We ran optB88-vdW//r2SCAN+rVV10 on the reaction Ru(tmm)(CO)3 → Ru(tmm)(CO)2* + CO (Ru(tmm)(CO)3 = tricarbonyl(trimethylenemethane)ruthenium) at a full inhibitor layer of benzotriazole (bound by benzotriazole + OH* → C6H4N3* + H2O; 2.1 per nm²) on a-SiO2 with an OH site density of 4.1 sites/nm² (supercell area of 1.45 nm²) (remark: not checked against measurements; an unconfirmed saddle; one patch of a glass that a learned potential made; the slab has a lower form) and found that its transition-state energy (relative to the separated reactants) is 1.21 eV, its activation barrier (from the adsorbed state) is 2.27 eV and its shift of the transition-state energy by the inhibitor (inhibited less uninhibited surface, each at its best site) is 0.51 eV.
We ran optB88-vdW//r2SCAN+rVV10 on the reaction Ru(tmm)(CO)3 → Ru(tmm)(CO)2* + CO* (Ru(tmm)(CO)3 = tricarbonyl(trimethylenemethane)ruthenium) at a full inhibitor layer of bis(dimethylamino)dimethylsilane (bound by SiMe2(NMe2)2 → SiC6H17N2* + ½ H2; 1.2 per nm²), less one molecule per cell, on bare Pt(111) slab (supercell area of 1.67 nm²) (remark: not checked against measurements) and found that its transition-state energy (relative to the separated reactants) is -3.12 eV, its activation barrier (from the adsorbed state) is 0.30 eV, its shift of the transition-state energy by the inhibitor (inhibited less uninhibited surface, each at its best site) is -0.09 eV and its reaction energy (from the separated reactants to the adsorbed products) is -3.57 eV.
When the reaction O-H* + SiPh(OMe)3 → O-SiPh(OMe)2* + MeOH (SiPh(OMe)3 = trimethoxy(phenyl)silane) on a-HfO2 with an OH site density of 6.7 sites/nm² (supercell area of 1.19 nm²) is calculated with ωB97M-V//r2SCAN+rVV10 (remark: r2SCAN+rVV10 missed its lab check on barriers; one patch of a glass that a learned potential made; the saddle covers only part of the step), the transition-state energy (relative to the separated reactants) is -0.93 eV.
We ran rev-vdW-DF2//r2SCAN+rVV10 on the reaction O-[C3H9Si]* + Hf(NMe2)4 → O-Hf(NMe2)3* + [C3H9Si]NMe2 (Hf(NMe2)4 = tetrakis(dimethylamido)hafnium) at a full inhibitor layer of (dimethylamino)trimethylsilane (bound by SiMe3(NMe2) + H* → SiC3H9* + C2H7N; 2.0 per nm²), less one molecule per cell, on β-Si3N4(0001) with 6.0 OH/nm² and 6.0 NH/nm² (supercell area of 1.50 nm²) (remark: not checked against measurements; an unconfirmed saddle; the slab has a lower form) and found that its transition-state energy (relative to the separated reactants) is 1.36 eV and its activation barrier (from the adsorbed state) is 2.45 eV.
We ran r2SCAN+rVV10 on the reaction HfCp(NMe2)3 → C11H22HfN3* + H* (by C-H scission; HfCp(NMe2)3 = (cyclopentadienyl)tris(dimethylamido)hafnium) on Ru(0001) precovered with one monolayer of H in threefold fcc hollows (supercell area of 1.01 nm²) (remark: this method missed its lab check on barriers) and found that its transition-state energy (relative to the separated reactants) is 0.20 eV.
When the reaction Hf(OiPr)4 → C12H27HfO4* + H* (by C-H scission; Hf(OiPr)4 = tetraisopropoxohafnium) at a full inhibitor layer of bis(dimethylamino)dimethylsilane (bound by SiMe2(NMe2)2 → SiC4H12N* + C2H6N*; 1.3 per nm²) on bare W(110) slab (supercell area of 1.48 nm²) is calculated with optB88-vdW//r2SCAN+rVV10 (remark: not checked against measurements; an unconfirmed saddle; the inhibitors move aside, over an unknown barrier), the transition-state energy (relative to the separated reactants) is 0.35 eV, the activation barrier (from the adsorbed state) is 1.56 eV and the shift of the transition-state energy by the inhibitor (inhibited less uninhibited surface, each at its best site) is 3.22 eV.
When the reaction Si-F + HF → Si-F + HF of one molecule with one Si-F bond in fluorinated silicate glass (SiOF) containing 7 at.% F (Si36F8O68 cell) (at one 1.58 Å bond picked for a low transition state, with the attacked Si bonded to F at 1.58, O at 1.60, O at 1.61 and O at 1.61 Å, and the leaving F to Si at 1.58 Å, the 1st of 2 such) is calculated with rev-vdW-DF2 on r2SCAN+rVV10 geometries (remark: barely checked against measurements; the glass is a bond-switching model; probably about 0.2 eV too low, to judge by coupled cluster on molecules), the transition-state energy (relative to the free gas and the empty glass) is 0.95 eV and the activation barrier (from the molecule's lowest state beside the bond) is 1.28 eV.
When the reaction [C6H5N]H* + MoO2Cl2 → [C6H5N]MoO2Cl* + HCl at a full inhibitor layer of aniline (bound by aniline + OH* → C6H6N* + H2O; 4.5 per nm²), less one molecule per cell, on a-Al2O3 with an OH site density of 7.2 sites/nm² (supercell area of 1.11 nm²) is calculated with r2SCAN+rVV10 (remark: not checked against measurements; one patch of a glass that a learned potential made; the slab has a lower form), the transition-state energy (relative to the separated reactants) is 0.11 eV, the activation barrier (from the adsorbed state) is 0.72 eV, the reaction energy (from the separated reactants to the adsorbed products) is -0.29 eV and the reaction energy (from the separated reactants to the separated products) is -0.07 eV.
When the reaction MoO2Cl2 → MoOCl2* + O* at a full inhibitor layer of acetic acid (bound by AcOH → C2H3O* + O* + ½ H2; 3.9 per nm²) on bare Mo(110) slab (supercell area of 1.54 nm²) is calculated with rev-vdW-DF2//r2SCAN+rVV10 (remark: not checked against measurements; its electronic state is in doubt), the transition-state energy (relative to the separated reactants) is -1.59 eV, the activation barrier (from the adsorbed state) is 0.11 eV and the shift of the transition-state energy by the inhibitor (inhibited less uninhibited surface, each at its best site) is 3.05 eV.
When the reaction O-H* + MoF6 → O-MoF5* + HF on TiN(111) covered by a complete O layer continuing the N sublattice, with H on one third of the O atoms (supercell area of 0.93 nm²) is calculated with r2SCAN+rVV10 (remark: this method missed its lab check on barriers), the transition-state energy (relative to the separated reactants) is -0.97 eV.
When the reaction O-[C3H9Si]* + Hf(NMe2)4 → O-Hf(NMe2)3* + [C3H9Si]NMe2 (Hf(NMe2)4 = tetrakis(dimethylamido)hafnium) at a full inhibitor layer of (dimethylamino)trimethylsilane (bound by SiMe3(NMe2) + H* → SiC3H9* + C2H7N; 3.4 per nm²), less one molecule per cell, on amorphous TiO2 with 4.1 OH per nm² (1.46 nm² cell) is calculated with rev-vdW-DF2//r2SCAN+rVV10 (remark: not checked against measurements; an unconfirmed saddle; one patch of a glass that a learned potential made), the transition-state energy (relative to the separated reactants) is 1.24 eV and the activation barrier (from the adsorbed state) is 2.05 eV.
When the reaction Si-CH3 + H2S → Si-SH + CH4 of one molecule with one Si-CH3 bond in Si27C18O45H54 supercell representing low-k OSG (SiCOH) with 2 terminal methyls per 3 Si (attack at the Si of one SiO3C1 unit, 1.85 Å bond taken as typical, leaving C attached to 3 H and 1 Si at 108°, 112° and 113° to this bond) is calculated with r2SCAN+rVV10 (remark: barely checked against measurements; the glass is a bond-switching model; probably about 0.2 eV too low, to judge by coupled cluster on molecules), the transition-state energy (relative to the free gas and the empty glass) is 2.30 eV and the activation barrier (from the molecule's lowest state beside the bond) is 2.61 eV.
We ran ωB97M-V//r2SCAN+rVV10 on the reaction O-H* + Ru(tmm)(CO)3 → O-Ru(CO)3(tmm·H)* (Ru(tmm)(CO)3 = tricarbonyl(trimethylenemethane)ruthenium) at a full inhibitor layer of butanal (bound by butanal + H* → C4H9O*; 3.0 per nm²), less one molecule per cell, on hydroxylated m-ZrO2(-111) slab carrying 4.5 bridging OH per nm² (supercell area of 1.33 nm²) (remark: not checked against measurements; from a constrained structure, not a true saddle; the true top may be higher) and found that its transition-state energy (relative to the separated reactants) is 0.29 eV, its activation barrier (from the adsorbed state) is 1.36 eV and its shift of the transition-state energy by the inhibitor (inhibited less uninhibited surface, each at its best site) is -0.16 eV.
We ran PBE0-D3(BJ) on r2SCAN+rVV10 geometries on the reaction Si-N + HF → Si-F + H-N of one molecule with one Si-N bond in Si4O5N2 glass (one representative 1.73 Å bond, attacked Si coordinated by 2 O and 2 N, leaving N by 3 Si at 131° and 131° to that bond) (remark: barely checked against measurements; a learned potential made the glass; probably about 0.2 eV too low, to judge by coupled cluster on molecules; the highest of 2 saddles; the attacked bond doesn't fully break; a higher saddle may lie on the way) and found that its transition-state energy (relative to the free gas and the empty glass) is 0.89 eV and its activation barrier (from the molecule's lowest state beside the bond) is 1.31 eV.
When the etch step Cl(g) → Cl (on its neighbour Si), with none of the surface's bonds parted (the first reaction of Cl• near the Si-Si back bond of (*Si)2SiCl2; once the site has reacted with 1 HCl) on Si(100)-(2×1), with one H on each dimer atom (1.18 nm² cell) is calculated with r2SCAN+rVV10 (remark: this method missed its lab check on barriers; a barrierless path may exist; another bond may react more easily; its electronic state is in doubt; semilocal DFT tends to lower or remove radicals' barriers; the etchant has already bound at the start; the saddle may be that of another motion; without the halogen atom's spin-orbit coupling), the transition-state energy (relative to the separated reactants) is -1.32 eV.
We ran r2SCAN+rVV10 on the reaction Si-O + HCl → Si-Cl + H-O of one molecule with one Si-O bond in carbon-bridged OSG (SiCOH) with bridging CH2:O = 1:3 (model Si32C16O48H32) (at one 1.63 Å bond in a bridge with Si–O–Si angle 148°, chosen for an energetically low product, nearest neighbours 3 O and 1 C for the attacked Si and 2 Si for the leaving O) (remark: barely checked against measurements; the glass is a bond-switching model; probably about 0.2 eV too low, to judge by coupled cluster on molecules) and found that its transition-state energy (relative to the free gas and the empty glass) is 1.47 eV and its activation barrier (from the molecule's lowest state beside the bond) is 1.64 eV.